DFT results

Compound  Space group  System  Theory  Remark  Result
lithium calcium silver bromide (LiCa2AgBr6)  R3  under uniaxial strain of +1.5% in the [1-100] direction  GLLB-SC  -  theoretical energy band gap 5.7 eV
VSbO5  C2/c  -  HISS  -  theoretical energy band gap 4.6 eV
Ge2Sn3S7Se3  P3m1  -  HSE06+D3(BJ)  -  theoretical energy band gap 0.8 eV
hafnium zirconium tungsten germanide (HfZrW2Ge2)  I4mm  fixed HfZrV2Ge2 cell  r2SCAN+SOC  -  theoretical energy band gap 0.0 eV
silver gold tin antimonide (Ag2Au2SnSb)  P4mm  -  MACE-MPA-0 (machine-learned potential)  -  lowest q = 0 optical phonon frequency ν_opt (minus sign if imaginary) 37.29 cm-1
intermetallic YScCd  I4mm  -  SevenNet-l3i5 (machine-learned potential)  -  B0 42 GPa
Sr2Ca2AsS2Cl  Imm2  -  WC  -  harmonic average of the effective mass of holes over crystal directions 0.413 m0
BaCd2Ge2  I4/mmm  -  HSE06  doubtful: it includes the strain energy of another functional's geometry  formation enthalpy -0.4 eV per atom